Crystal  System  Theory  Remark  Result
pristine (100) surface of TiN  reaction [C5H7O2]* + Hf(NMe2)4 → NMe2* + [C5H7O2]Hf(NMe2)3* (Hf(NMe2)4 = tetrakis(dimethylamido)hafnium) at a full inhibitor layer of acetylacetone (enol) (bound by Hacac → C5H7O2* + ½ H2; 3.4 per nm²), less one molecule per cell,, 1.78 nm² supercell, gas pressure 10 Pa  transition-state theory on optB88-vdW//r2SCAN+rVV10  not checked against measurements; other bonds change too; the product can fall back, so it assumes a further step that takes 1 s; with estimated vibrations  log10 of net reaction events per site per second at 150 °C, disregarding competing reactions -17.0; log10 of net reaction events per site per second at 250 °C, disregarding competing reactions -16.7; log10 of net reaction events per site per second at 350 °C, disregarding competing reactions -17.3
polar Pca2₁ phase of Hf0.5Zr0.5O2 with 6.25 cat.% Ge  (001) epitaxial film, -1% biaxial strain, alloy modeled by one Hf15Zr15Ge2O64 SQS, polarization reversal of 32 formula units along the lowest path found without constraints  DFT (PBEsol)  not checked against measurements  ferroelectric switching barrier 20.5 meV per formula unit
wurtzite-type Al0.75Sc0.25N doped with beryllium on 2.08% of the cation sites and oxygen on 2.08% of the anion sites  fully relaxed Al35Sc12BeN47O supercell, one special quasi-random structure  r2SCAN+rVV10  -  mean Born effective charge of aluminum at right angles to the c axis 2.61 e; average Born effective charge of Al along the c axis 2.73 e; mean Born effective charge of scandium at right angles to the c axis 2.97 e; average Born effective charge of Sc along the c axis 3.27 e; mean Born effective charge of beryllium at right angles to the c axis 1.75 e; average Born effective charge of Be along the c axis 1.92 e
amorphous InGaZnO4 (cooled at 270 K/ps)  Ga atom (bonded to 4 O; to 5 O without the defect; 3.90 Å from the defect) at an O vacancy (charge +2; the missing O was bonded to 1 In, 1 Ga and 1 Zn; nearest metals Zn at 1.7 Å, In at 2.1 Å, Ga at 2.9 Å, Zn at 3.2 Å and Zn at 3.5 Å)  r2SCAN meta-GGA  such values missed their lab check; a learned potential made the glass; includes a lasting rearrangement of the glass; the sign means little, as η is near 1  nuclear quadrupole coupling constant C_Q of ⁷¹Ga 23.9 MHz; EFG asymmetry parameter η 0.92
SiO2 etching by aqueous OH⁻ plus N(CH3)4⁺ (cluster SiF3-OSi(OH)3, Si-O bond broken)  3 additional explicit water molecules, 1 M preassociated etchant, associative pathway  r2SCAN-D4/SMD//B3LYP-D4  this method missed its lab check  G(reactant complex) − G(separated reactants) at 25 °C -38.8 kJ mol⁻¹; Gibbs free energy of the first transition state (Si-O bond formation and H transfer) relative to the separated reactants at 25 °C -31.0 kJ mol⁻¹; Gibbs free energy of the first intermediate (adduct) relative to the separated reactants at 25 °C -92.2 kJ mol⁻¹; ΔG of TS2 vs. separated reactants (Si–O formation, 25 °C) -52.6 kJ mol⁻¹; Gibbs free energy of the second intermediate (adduct) relative to the separated reactants at 25 °C -61.1 kJ mol⁻¹; G(TS3, 3 H transfers) − ΣG(isolated reactants) at 25 °C -34.1 kJ mol⁻¹
amorphous Si3N4 with 4.3 NH2 and 4.3 NH per 100 Å² of surface  reaction N-H* + MoCl5 → N-MoCl4* + HCl at a full inhibitor layer of 2,2,6,6-tetramethyl-3,5-heptanedione (enol) (bound by Hthd + NH2* → C11H19O2* + NH3; 1.7 per nm²), less one molecule per cell,, 1.16 nm² supercell, gas pressure 10 Pa  transition-state theory on HSE06-D3(BJ)//r2SCAN+rVV10  not checked against measurements; an unconfirmed saddle; its edge-sharing tetrahedra may be unusually reactive; one patch of a glass that a learned potential made; the reference layer relaxed to a lower form; the slab has a lower form; with estimated vibrations  log k_b (base 10, backward reaction, s⁻¹) at 400 °C 9.9; log10 of the reactive sticking probability at 400 °C 0.0
C54-TiSi2  a < b < c  PBEsol + Boltzmann transport  the same calculation in r2SCAN missed its lab check  electron mean free path λ along a at 295 K, from the ρλ product and the phonon-limited resistivity 11.0 nm; electron mean free path in the b direction at 295 K, as the ρλ product over the electron-phonon resistivity 11.0 nm; c-axis electron mean free path at 295 K, ρλ/ρ_ph 12.4 nm; current-weighted electron MFP along a at 295 K 12.0 nm; current-weighted electron MFP along b at 295 K 12.5 nm; current-weighted electron mean free path along the c axis at 295 K 14.0 nm
substitutional Ru at a top-layer Si site of the Si-terminated NiSi2(111) surface  Ru moves off-site on relaxation  rev-vdW-DF2  this method missed its lab check on pure metals  substitution energy E_sub (Ru on the Si site, elemental solid reference states) 0.21 eV; energy of segregation from the corresponding site 4.6 Å deep to this site (negative if favorable) -0.02 eV
4H-SiC  B dopant on a C site next to a B dopant on a C site (BC–BC), 4H polytype, charge -1, spin 1/2, on the quasi-cubic site of C and the quasi-cubic site of C, about Cs symmetry, nucleus: B with 4 Si at 1.92 to 1.96 Å, part of the defect and with the most spin, mean of 2 alike  PBEsol on HSE06 geometries  -  isotropic hyperfine parameter a for ¹¹B 16.7 MHz; A_dip(¹¹B) (A∥ = A_iso + 2A_dip) 14.0 MHz; ¹¹B quadrupolar coupling constant C_Q 1.21 MHz; net spin within the atom's Voronoi cell 0.200 electrons
an isolated pair of neutral Be and Re atoms  lowest electronic state found, spin-unrestricted  scalar-relativistic r2SCAN  spin-contaminated, so the true ground state's may differ  net number of unpaired spins at a separation of 1.3 Å 3; net number of unpaired spins at a separation of 1.4 Å 3; net number of unpaired spins at a separation of 1.8 Å 3
F interstitial in an amorphous In-Zn mixed oxide (In:Zn = 1:2 by moles of metal)  fluoride site at q = -1, F–Zn bond lengths 2.02, 2.13 and 2.48 Å, E_F at the CBM, referenced to ½F2  DD-PBE0  a learned potential made the glass; not checked against measurements; one site in one model  energy required to form the defect in charge state -1 -3.29 eV
Ta(CH3O) adspecies on the Si termination of TaSi2(10-12)  -  r2SCAN+rVV10//rev-vdW-DF2  the same calculation in rev-vdW-DF2 missed its lab check  formation energy (reference phases: Ta(s), CH4(g), H2O(g), H2(g)) -0.43 eV